First-principles data

formula  space group  case  method  remark  result  expt.
strontium chloride (SrCl2)  R-3m  -  rev-vdW-DF2  -  calculated energy gap 4.9 eV  SrCl2 (Fm-3m): band gap = 7.5 eV
Mo2Sn2C  P6_3/mmc  -  DFT-PBEsol  -  mean density of states in a window of roughly ±0.2 eV centred on E_F 0.499 states/eV per atom  -
Fe3Cu2  R-3m  -  EAM (force field)  not the ground state  min. optical phonon freq. at Γ (imag. as negative) 56.57 cm-1  -
AuIF6  Immm  -  vdW-DF3-opt2  -  atomic volume 22 Å³ per atom  -
W6AgSe8  R-3  lattice parameters set to Cr6AgSe8 values  DFT-r2SCAN  -  mean density of states in a window of roughly ±0.4 eV centred on E_F 0.492 states/eV per atom; modulus of rigidity (Hill average) 38.26 GPa; Young's modulus (Voigt–Reuss–Hill average) 105.2 GPa; C11 170.0 GPa; C12 99.72 GPa; C13 113.8 GPa  -
MnCr3Ga4  P4/mmm  -  DFT-PBEsol  -  formation energy 0.1 eV/atom  -
C20H10N4Se2  P-1  -  HSE06+D3(BJ)  -  mean density of states in a window of roughly ±0.4 eV centred on E_F 0.056 states/eV per atom  -
Ru3Ni  Pmm2  (001) in-plane biaxial strain of +0.75%  WC  -  mean density of states in a window of roughly ±0.2 eV centred on E_F 1.025 states/eV per atom; ⟨v_F⟩ 3.523 10⁵ m/s  -
Co3PdNi4  C2/m  (100) in-plane biaxial strain of +1%  DFT-PBEsol  -  lattice parameter a 7.884 Å; lattice parameter b 3.534 Å; lattice parameter c 7.095 Å; theoretical density 9.725 g/cm^3; mean NN distance 2.433 Å; shortest Pd nearest-neighbour distance 2.521 Å  -
Cu4Hg2SnGeSe8  Amm2  +0.75% shear deformation between [010] and [100]  r2SCANh  -  calculated lowest direct bandgap 0.297 eV  -
Cd6SSe4Te  P3m1  -  DFT (LDA)  doubtful: it includes the strain energy of another functional's geometry  formation energy -0.5 eV/atom  -
LiCd2GaTe4  I-42m  lattice parameters set to LiCd2InTe4 values  PET-OMAD-S (machine-learned potential)  -  compression modulus 26 GPa  -
RbMnBiCl6  P312  -  DFT-PBEsol  -  total magnetic moment per atom 0.6 μ_B/atom  -
CoIr2Al4  C2/m  -  DFT-r2SCAN  -  formation energy -0.4 eV/atom  -
Na2ZnSnSe4  I-42m  4 GPa  DD-RSH-CAM  -  calculated energy gap 2.7 eV  -
scandium pyrogermanate (Sc2Ge2O7)  P4_32_12  -  DSH  -  calculated energy gap 7.4 eV  -